compound & space group & case & functional & remark & smallest-magnitude principal value of the ¹¹⁹Sn hyperfine tensor [MHz] & ¹¹⁹Sn HFC tensor principal value (second largest in magnitude) [MHz] & largest-magnitude principal value of the ¹¹⁹Sn hyperfine tensor [MHz] \\
\hline
quartz (silicon dioxide) & P3_221 & defect pair of a tin-for-silicon substitution and a nitrogen-for-oxygen substitution, charge 0, spin 1/2, about C1 symmetry, nucleus: Sn with 3 O at 1.91 to 1.92 Å and 1 N at 1.99 Å, part of the defect, 1.99 Å from the atom with the most spin & HSE & the isotropic part lacks core polarization & 480 & 509 & 532 \\
monoclinic hafnium dioxide & - & defect pair of an oxygen vacancy and a tin-for-hafnium substitution, charge -1, spin 1/2, on the O site with 3 Hf at a mean 2.08 Å, about C1 symmetry, nucleus: Sn with 3 O at 2.12 to 2.44 Å, part of the defect and with the most spin & HSE & the isotropic part lacks core polarization & -9234 & -9265 & -10170 \\
rutile SnO2 & P42/mnm & N on O's site, charge +3, spin 1, about C1 symmetry, nucleus: Sn with 6 O at 1.98 to 2.31 Å, 2.99 Å from the atom with the most spin & HSE & this charge is never the stable one; the isotropic part lacks core polarization & -58.3 & -58.6 & -85.0 \\
IGZO & P2/m & defect pair of a tin-for-gallium substitution and a nitrogen-for-oxygen substitution, Ga and Zn ordered in rows, charge +1, spin 1/2, on the O site with 2 Ga and 2 Zn at a mean 2.03 Å, about C1 symmetry, nucleus: Sn with 4 O at 1.96 to 2.14 Å and 1 N at 2.03 Å, part of the defect, 2.03 Å from the atom with the most spin & HSE & the isotropic part lacks core polarization & 384 & 389 & 419 \\
silicon & - & defect pair of a substitutional tin atom and a substitutional indium atom, charge 0, spin 1/2, about C3v symmetry, nucleus: Sn with 3 Si at 2.52 Å and 1 In at 2.80 Å, part of the defect and with the most spin & HSE & the isotropic part lacks core polarization & 117 & 117 & -732 \\